Task: estimate the r2SCAN on HSE06 geometries result for Si on Hf's site next to W on Hf's site in monoclinic HfO2 (space group P21/c) (charge -2, spin 1, about C1 symmetry, nucleus: O with 1 Si at 1.70 Å and 2 Hf at 2.13 to 2.15 Å, 4.6 Å from the atom with the most spin) (remark: may be spin-contaminated; in a test radical the isotropic part was over 25% off the all-electron value).
Answer: isotropic part of the ¹⁷O hyperfine tensor 17.1 MHz and uniaxial hyperfine constant b of the oxygen-17 nucleus (A∥ = a + 2b) 3.99 MHz

Q: What does r2SCAN on HSE06 geometries give for the (Hf_Al–V_O) defect complex in α-Al2O3 (space group R-3c, No. 167) (charge -2, spin 1/2, about C1 symmetry, nucleus: O with 4 Al at 1.86 to 2.03 Å, 3.39 Å from the atom with the most spin) (remark: in a test radical the isotropic part was over 25% off the all-electron value)?
A: The isotropic part of the ¹⁷O hyperfine tensor is -51.1 MHz and the uniaxial hyperfine constant b of the oxygen-17 nucleus (A∥ = a + 2b) is -5.15 MHz.

Q: What does PBEsol on HSE06 geometries give for interstitial C in β-Ga2O3 (space group C2/m) (charge +1, spin 1/2, about C1 symmetry, nucleus: O with 1 C at 1.40 Å and 2 Ga at 1.93 to 2.10 Å, 1.4 Å from the atom with the most spin) (remark: this charge is never the stable one)?
A: The isotropic part of the ¹⁷O hyperfine tensor is -10.4 MHz, the uniaxial hyperfine constant b of the oxygen-17 nucleus (A∥ = a + 2b) is -13.8 MHz and the N↑ − N↓ in the atom's Voronoi cell is 0.083 electrons.

Task: estimate the PBEsol on HSE06 geometries result for the (Ge_Zr–Hf_Zr) defect complex in monoclinic O2Zr (space group P2_1/c, No. 14) (charge +1, spin 1/2, about C1 symmetry, nucleus: O with 3 Zr at 2.06 to 2.15 Å, 2.62 Å from the atom with the most spin).
Answer: isotropic part of the ¹⁷O hyperfine tensor -7.46 MHz, uniaxial hyperfine constant b of the oxygen-17 nucleus (A∥ = a + 2b) -16.2 MHz, electric quadrupole interaction constant eQV_zz/h of O-17 -1.23 MHz and N↑ − N↓ in the atom's Voronoi cell 0.105 electrons

Q: What does r2SCAN on HSE06 geometries give for N on O's site next to Sr on Hf's site in HfZrO4 (space group Pc) (polar orthorhombic phase, Hf and Zr in alternate (001) planes, charge +2, spin 1/2, on the O site with 2 Hf and 1 Zr at a mean 2.11 Å, about C1 symmetry, nucleus: O with 1 N at 1.32 Å, 1 Hf at 2.17 Å, 1 Zr at 2.44 Å and 1 Sr at 2.49 Å, 1.32 Å from the atom with the most spin) (remark: in a test radical the isotropic part was over 25% off the all-electron value)?
A: The isotropic part of the ¹⁷O hyperfine tensor is -25.5 MHz and the uniaxial hyperfine constant b of the oxygen-17 nucleus (A∥ = a + 2b) is -31.9 MHz.

Q: What does r2SCAN on HSE06 geometries give for Pb on Mg's site in MgO (space group Fm-3m) (charge +1, spin 1/2, about Oh symmetry, nucleus: O with 5 Mg at 2.02 to 2.16 Å and 1 Pb at 2.24 Å, 2.24 Å from the atom with the most spin, mean of 6 alike) (remark: in a test radical the isotropic part was over 25% off the all-electron value)?
A: The isotropic part of the ¹⁷O hyperfine tensor is -77.9 MHz and the uniaxial hyperfine constant b of the oxygen-17 nucleus (A∥ = a + 2b) is -18.4 MHz.

Q: What does PBEsol on HSE06 geometries give for W_Ga in GaInO4Zn (space group P2/m, No. 10) (Ga and Zn ordered in rows, charge +2, spin 1/2, about Cs symmetry, nucleus: O with 1 W at 1.93 Å and 3 In at 2.29 to 2.32 Å, 1.93 Å from the atom with the most spin) (remark: sensitive to the k-mesh)?
A: The isotropic part of the ¹⁷O hyperfine tensor is -6.38 MHz, the uniaxial hyperfine constant b of the oxygen-17 nucleus (A∥ = a + 2b) is -6.79 MHz, the electric quadrupole interaction constant eQV_zz/h of O-17 is 0.73 MHz and the N↑ − N↓ in the atom's Voronoi cell is 0.053 electrons.

Task: estimate the DD-PBE0 on HSE06 geometries result for the (Ge_Y–V_Y) defect complex in cubic O3Y2 (space group Ia-3, No. 206) (charge -1, spin 1/2, on the Y site with 6 O at a mean 2.28 Å and the Y site with 6 O at a mean 2.28 Å, about C1 symmetry, nucleus: O with 2 Y at 2.21 to 2.22 Å, with the most spin) (remark: this charge is never the stable one).
Answer: isotropic part of the ¹⁷O hyperfine tensor -38.0 MHz, uniaxial hyperfine constant b of the oxygen-17 nucleus (A∥ = a + 2b) -129 MHz, electric quadrupole interaction constant eQV_zz/h of O-17 -16.3 MHz and N↑ − N↓ in the atom's Voronoi cell 0.906 electrons

Q: What does HSE06 hybrid DFT give for the (N_O–V_O) defect complex in rutile GeO2 (space group P4_2/mnm, No. 136) (charge 0, spin 1/2, about C2v symmetry, nucleus: O with 3 Ge at 1.87 to 1.93 Å, 1.87 Å from the atom with the most spin, mean of 4 alike) (remark: this charge is never the stable one)?
A: The isotropic part of the ¹⁷O hyperfine tensor is -43.1 MHz, the uniaxial hyperfine constant b of the oxygen-17 nucleus (A∥ = a + 2b) is -5.67 MHz, the electric quadrupole interaction constant eQV_zz/h of O-17 is 7.73 MHz, the EFG asymmetry parameter η is 0.11, the N↑ − N↓ in the atom's Voronoi cell is 0.042 electrons and the integrated s spin density inside the atomic PAW sphere is 0.005 electrons.

Q: What does HSE06 hybrid DFT give for the (N_O–Zr_Si) defect complex in α-quartz O2Si (space group P3_221, No. 154) (charge +2, spin 1/2, about C1 symmetry, nucleus: O with 1 N at 1.32 Å, 1 Si at 1.74 Å and 1 Zr at 2.89 Å, 1.32 Å from the atom with the most spin)?
A: The isotropic part of the ¹⁷O hyperfine tensor is -33.4 MHz, the uniaxial hyperfine constant b of the oxygen-17 nucleus (A∥ = a + 2b) is -52.4 MHz, the electric quadrupole interaction constant eQV_zz/h of O-17 is -12.7 MHz, the EFG asymmetry parameter η is 0.57, the N↑ − N↓ in the atom's Voronoi cell is 0.286 electrons and the integrated s spin density inside the atomic PAW sphere is 0.006 electrons.

Task: estimate the PBEsol on HSE06 geometries result for Re_Ti in antiferrodistortive O3SrTi (charge +2, spin 1/2, about C1 symmetry, nucleus: O with 1 Re at 1.95 Å, 1 Ti at 2.02 Å and 2 Sr at 2.72 to 2.74 Å, 1.95 Å from the atom with the most spin) (remark: some of the distortion may be the host's own).
Answer: isotropic part of the ¹⁷O hyperfine tensor 0.64 MHz, uniaxial hyperfine constant b of the oxygen-17 nucleus (A∥ = a + 2b) -8.28 MHz, electric quadrupole interaction constant eQV_zz/h of O-17 -2.35 MHz and N↑ − N↓ in the atom's Voronoi cell 0.062 electrons